trigonal lithium manganese nickel silicide (LiMnNiSi) (P-3m1, #164)
functional: r²SCAN
volume: 13.8 Å³ per atom